Formula	Case	Method	Remark	Result
amorphous SiO2 with 4.1 OH per nm²	reaction O-[C5H15N2Si]* + MoCl5 → O-MoCl4* + [C5H15N2Si]Cl at a full inhibitor layer of tris(dimethylamino)(methyl)silane (bound by SiMe(NMe2)3 + H* → SiC5H15N2* + C2H7N; 1.4 per nm²), 1.45 nm² cell	r²SCAN+rVV10	not checked against measurements; one patch of a glass that a learned potential made; the adsorbed precursor is ionized, so this holds only at about one per cell; the slab has a lower form	transition-state energy relative to the adsorbed state 1.92 eV
stepped Si(001)-2x1:Cl surface, SB steps, rebonded edge structure	reaction Si2H6(g) + Cl* → SiH3* + SiH3Cl(g) (exchange with a surface group; the two bonds swap partners) at a surface Si atom that is rebonded to a step, slab model with a 4.73 nm² lateral cell	HSE06-D3(BJ)//r²SCAN+rVV10	not checked against measurements	forward reaction barrier from the adsorbed state 2.25 eV; relative energy of the transition state (zero = separated reactants) 1.86 eV